DFT results

Compound, Symmetry, System, Functional, Remark, Calculated widest gap near the Fermi level [eV], Calculated gap between filled and empty levels [eV], expt.
ordered WSe1.25Te0.75, "Pm, monoclinic", -, DFT-PBE, -, 0.865, 0.865, -
ScYB2O6, "R-3, rhombohedral", -, DFT-HSE06, -, 6.561, 6.561, -
ordered In0.4Al0.6P, "Cm, monoclinic", "neutral vacant P site (VP) (site 1 of 3), 30-atom cell", DFT-PBE, "doubtful: the moment doesn't fit the electron count, so bands are partly filled on this k-mesh", 0.414, 0.000, -
SiO2, Ima2, -, DFT-PBEsol, -, 5.713, 5.713, SiO2 (amorphous): band gap = 8.9 eV (approximate)